Computed values

| compound | space group | functional | result |
|---|---|---|---|
| CaF6Ti | Fm-3m | DFT-r2SCAN | D_calc 2.40 g/cm³; formation energy with respect to competing phases -22 meV per atom; cohesive energy per atom 5.40 eV per atom |
| CdMg2Se5Zn2 | Imm2 | r2SCAN+rVV10 | D_calc 4.57 g/cm³; formation energy with respect to competing phases 23 meV per atom; cohesive energy per atom 3.23 eV per atom |
| TbBr | R-3m | optB86b-vdW | D_calc 6.59 g/cm³; formation energy with respect to competing phases 56 meV per atom |
| NaCa2LaF8 | I4/mmm | DFT-r2SCAN | D_calc 3.87 g/cm³; formation energy with respect to competing phases 16 meV per atom; cohesive energy per atom 5.44 eV per atom |